Crystal	Space group	System	Method	Remark	Result
orthorhombic Sr3Al2Si2	Immm	positive charge carriers (holes)	HSE06 with spin–orbit coupling	-	600 K Seebeck coefficient when doped to 1e+20 carriers per cubic centimeter -4 μV K⁻¹
hexagonal BaZnSn	P63/mmc	positive charge carriers (holes)	r2SCAN with spin–orbit coupling	The undoped crystal's own electrons and holes change the coefficient by 10 μV/K or more up to 10²⁰ per cm³ at 300 K, up to 10²⁰ at 600 K and up to 10²¹ at 900 K, and the second set's often at heavier doping and lower temperature too. Those values, of which some even have their sign reversed, hang on the overlap, and on giving electrons and holes the same relaxation time. r2SCAN can close a real gap	600 K Seebeck coefficient when doped to 1e+18 carriers per cubic centimeter -9 μV K⁻¹